compound & case & method & remark & ΔEb (positive if bound) with respect to H_i 5.5 Å deep in the ZnO, EF = E_CBM(ZnO) [eV] \\
\hline
an O vacancy with added H near the interface of amorphous Al2O3 on ZnO(11-20) & 0.5 Å into the ZnO from interface 1 & DFT-r2SCAN & one site in one model; not checked against measurements & 1.53 \\